First-principles data

At the r²SCAN level, the Ir-Ag-Zn compound Ir₃AgZn₄ (space group Im3̄m) shows a density of 14.20 g/cm³, a cohesive energy of 3.97 eV/atom and a states at Fermi level of 0.243 per eV per atom.